Simulation summary

| Formula | Space group | Case | Functional | Remark | Result |
|---|---|---|---|---|---|
| orthorhombic Si2Zr | Cmcm | 0.2 at% Zr above stoichiometry | RPBE + transition-state theory with r²SCAN vibrations | the same calculation in r2SCAN missed its lab check on diffusion in compounds; a lower path may exist | activation energy for net-transport (non-tracer) diffusion of Zr along the c axis at 300 °C 1.78 eV; log10 D_Zr (cm²/s) at 100 °C, ∥ c, net transport, not tracer -32.0; log10 D_Zr (cm²/s) at 300 °C, ∥ c, net transport, not tracer -23.7; log10 D_Zr (cm²/s) at 400 °C, ∥ c, net transport, not tracer -21.3 |
| orthorhombic AlZr | Cmcm | at stoichiometry | RPBE + transition-state theory with r²SCAN vibrations | the same calculation in r2SCAN missed its lab check on diffusion in compounds; a lower path may exist | diffusion activation energy Q of Zr along [010] for net transport, not tracer diffusion, at 300 °C 4.57 eV; log₁₀ of the b-axis Zr diffusivity for net mass transport (not the tracer diffusivity) in cm²/s at 100 °C -61.8; log₁₀ of the b-axis Zr diffusivity for net mass transport (not the tracer diffusivity) in cm²/s at 300 °C -40.3; log₁₀ of the b-axis Zr diffusivity for net mass transport (not the tracer diffusivity) in cm²/s at 400 °C -34.3 |
| hexagonal Al3Zr4 | P6/mmm | at stoichiometry | RPBE + transition-state theory with r²SCAN vibrations | the same calculation in r2SCAN missed its lab check on diffusion in compounds; leaves out a mechanism that could be faster; a lower path may exist | activation energy for net-transport (non-tracer) diffusion of Zr in the basal plane at 300 °C 4.41 eV; log10 D of Zr (D in cm²/s, net transport, not tracer) at 100 °C, perpendicular to the c axis -59.8; log10 D of Zr (D in cm²/s, net transport, not tracer) at 300 °C, perpendicular to the c axis -39.0; log10 D of Zr (D in cm²/s, net transport, not tracer) at 400 °C, perpendicular to the c axis -33.2 |